DFT results

## grain-boundary Al in fcc Cu, S11 (332)[1-10] symmetric tilt boundary, 1.20 nm² per solute atom
PBEsol results
remark: the same calculation in r2SCAN missed its lab check
segregation energy from a substitutional site in bulk Cu (negative if bound) (most stable site): -0.16 eV